MgScGa (P-62m)
functional: SG4
density of states within about 0.2 eV of the Fermi energy: 0.274 states/eV per atom

MoFePtNi (I-4m2)
functional: AM05
density of states within about 0.2 eV of the Fermi energy: 1.038 states/eV per atom
avg. Fermi velocity v_F: 2.641 10⁵ m/s
DOS spin polarization near E_F: -29.66 %
largest on-site spin moment: 2.119 μ_B